DFT results

Crystal & Space group & Theory & Bulk modulus [GPa] & measured \\
\hline
LaSc$_{18}$Hf$_5$N$_{24}$ & I4/mmm & DFT (PBEsol) & 222 & - \\
Cs$_2$PbHf$_2$O$_6$ & I4/mmm & DFT (r2SCAN) & 60 & - \\
TiW$_4$ & I4/mmm & DFT (r2SCAN) & 262 & - \\
Ge$_2$P$_2$Se$_6$ & R-3 & r²SCAN+rVV10 & 25 & - \\
sigma-phase W$_2$Re$_3$ & - & DFT (r2SCAN) & 355 & - \\
HfZr$_2$N$_4$ & Cmcm & DFT (r2SCAN) & 238 & - \\
La$_5$Si$_4$ & Pnma & DFT (r2SCAN) & 56 & - \\
Bi$_4$Nb$_{10}$WTcO$_{36}$ & P-1 & DFT (r2SCAN) & 101 & - \\
Pt4Cu5 & I4/mmm & DFT (r2SCAN) & 210 & - \\
Li$_2$SrGeO$_4$ (lithium strontium germanate) & P3$_1$21 & DFT (r2SCAN) & 89 & - \\
MnMoO4 & C2/m & r²SCAN+U & 114 & - \\
Ni$_7$Al$_6$Si$_2$ & R-3m & DFT (r2SCAN) & 170 & - \\
LaLu(BO$_3$)$_2$ & R-3 & DFT (r2SCAN) & 138 & - \\
Na3HI2 & C2/c & r²SCAN+rVV10 & 18 & - \\
Zr$_{36}$In$_{18}$N$_{19}$ & P3m1 & DFT (r2SCAN) & 141 & - \\
Pd$_{11}$Au$_2$Hg$_2$InSb$_2$ & Cmmm & DFT (r2SCAN) & 142 & - \\
Na3ScGe2Se6 & P312 & r²SCAN+rVV10 & 34 & - \\
Tm$_2$YSiO$_5$N & Cc & DFT (r2SCAN) & 156 & - \\
ZrSiSe (zirconium silicon selenide) & P4/nmm & DFT (r2SCAN) & 80 & bulk modulus = 80 GPa (tetragonal P4/nmm, 298 K, Birch-Murnaghan fit, B0' = 16, high-pressure synchrotron XRD) \\
LiMg$_{14}$Ni$_4$TcO$_{20}$ & P2$_1$/m & r²SCAN+U & 173 & - \\
ZrTaC$_2$ & P6$_3$/mmc & DFT (r2SCAN) & 280 & - \\
Rb3Bi2(PO4)3 & C2/c & DFT (r2SCAN) & 47 & - \\
K$_4$Nb$_9$O$_{16}$ & Fmm2 & DFT-LDA & 152 & - \\
LuZn$_8$Co$_{15}$S$_{32}$ & R3m & DFT (r2SCAN) & 109 & - \\